Calculated properties

harmonic transition-state theory on RPBE//rev-vdW-DF2 gives the surface reaction AlH(CH3)2Cl(ads) + TiCl3(ads) → Al(CH3)2Cl(ads) + TiHCl3(ads) on Al-terminated Al3Ti(110) (remark: further bonds break past the saddle) a log10 of the forward rate constant in site⁻¹ s⁻¹ at 200 °C and unit coverages of 5.8, a log10 of the forward rate constant in site⁻¹ s⁻¹ at 300 °C and unit coverages of 7.1 and a log10 of the forward rate constant in site⁻¹ s⁻¹ at 400 °C and unit coverages of 8.0.
harmonic transition-state theory on RPBE//rev-vdW-DF2 predicts that the reaction OCHC(O)O* + O* → OC(O)CO* + OH* on Cu(111) has a log10 of the forward rate constant in site⁻¹ s⁻¹ at 200 °C and unit coverages of 5.2, a log10 of the forward rate constant in site⁻¹ s⁻¹ at 300 °C and unit coverages of 6.5, a log10 of the forward rate constant in site⁻¹ s⁻¹ at 400 °C and unit coverages of 7.5 and a 300 °C reverse rate constant per site at unit coverages, log10(k/s⁻¹) of 9.7.
harmonic transition-state theory on rev-vdW-DF2 gives *SiHCl3 → *SiHCl2 + *Cl over Rh(111) (remark: this method missed its lab check on barriers; it probably has a faster way to split) a log10 of the forward rate coefficient in s⁻¹ at 200 °C of 9.1, a log10 of the forward rate coefficient in s⁻¹ at 300 °C of 9.6, a log10 of the forward rate coefficient in s⁻¹ at 400 °C of 10.0, a 300 °C reverse rate constant per site at unit coverages, log10(k/s⁻¹) of -4.7 and a reactive sticking coefficient at 300 °C (log10) of -1.8.
harmonic transition-state theory on r²SCAN+rVV10//rev-vdW-DF2 gives the reaction Mo(PF2)2(PF3)2* → Mo(PF2)2(PF3)* + PF3* on Mo(110) (remark: the same calculation in rev-vdW-DF2 missed its lab check on barriers; only an estimate, as no saddle converged) a log10 of the forward rate coefficient in s⁻¹ at 200 °C of 8.2, a log10 of the forward rate coefficient in s⁻¹ at 300 °C of 9.2 and a log10 of the forward rate coefficient in s⁻¹ at 400 °C of 9.9.
harmonic transition-state theory on optB88-vdW//rev-vdW-DF2 predicts that the dissociation of adsorbed MoO(NH)Cl2 into adsorbed MoONCl2 and H on Mo/N-terminated β-Mo2N(001) (remark: the same calculation in rev-vdW-DF2 missed its lab check on barriers) has a log10 of the forward rate coefficient in s⁻¹ at 200 °C of 1.5, a log10 of the forward rate coefficient in s⁻¹ at 300 °C of 3.5, a log10 of the forward rate coefficient in s⁻¹ at 400 °C of 5.0 and a 300 °C reverse rate constant per site at unit coverages, log10(k/s⁻¹) of 3.4.
harmonic transition-state theory on optB88-vdW//rev-vdW-DF2 gives CCHCCHC(ads) → CCHC(ads) + CHC(ads) on O-covered Ru(0001), initial O coverage 9.8 atoms nm⁻² (supercell area of 1.02 nm²) (remark: the same calculation in rev-vdW-DF2 missed its lab check on clean surfaces' barriers; the layer rearranges into a higher form than its reference, and a lower one may exist; no saddle was found on the path) a log10 of the forward rate coefficient in s⁻¹ at 200 °C of -5.1, a log10 of the forward rate coefficient in s⁻¹ at 300 °C of -1.7, a log10 of the forward rate coefficient in s⁻¹ at 400 °C of 0.6 and a 300 °C reverse rate constant per site at unit coverages, log10(k/s⁻¹) of 3.2.
harmonic transition-state theory on r²SCAN+rVV10//rev-vdW-DF2 predicts that the reaction Al(CH3CH(CH2)CH3)(N(CH3)2)* → Al(N(CH3)2)* + CH3CH(CH2)CH3* on Al-terminated Al3Ta(110) (remark: the same calculation in rev-vdW-DF2 missed its lab check on barriers) has a log10 of the forward rate coefficient in s⁻¹ at 200 °C of 0.1, a log10 of the forward rate coefficient in s⁻¹ at 300 °C of 2.2, a log10 of the forward rate coefficient in s⁻¹ at 400 °C of 3.7 and a 300 °C reverse rate constant per site at unit coverages, log10(k/s⁻¹) of 10.9.
harmonic transition-state theory on rev-vdW-DF2 gives the reaction Co(Cp)* + H* → Co* + CpH* on Si-terminated CoSi2(111) (remark: this method missed its lab check on barriers; the saddle is only one stage's, and another may be higher; DFT didn't follow the whole path) a log10 of the forward rate constant in site⁻¹ s⁻¹ at 200 °C and unit coverages of -8.2, a log10 of the forward rate constant in site⁻¹ s⁻¹ at 300 °C and unit coverages of -4.6, a log10 of the forward rate constant in site⁻¹ s⁻¹ at 400 °C and unit coverages of -2.1 and a 300 °C reverse rate constant per site at unit coverages, log10(k/s⁻¹) of 6.2.